Computed values

Task: estimate the PET-OMat-S (machine-learned potential) result for a neutral Te vacancy (next to 1 Cd and 3 Hg) in CdHgTe2 (P3m1) (36-atom cell, from the pure elements).
Answer: defect formation energy 2.02 eV